A C atom (in C5H10O2; bonded to 4 C) of reacted tBuCOOH (turned into C6H13O2 (with CH3 from the slab, on Si)) on amorphous SiO2 with 4.1 Si-CH3 per nm² (coverage 0.69 per nm²) was studied in HSE06 ΔSCF on r²SCAN+rVV10 geometries (remark: not checked against measurements; one small patch, and a learned potential made the glass; other products may be lower), where its core-level C 1s binding-energy shift (relative to C bonded to 4 C in gaseous tBuCOOH) equals -1.37 eV.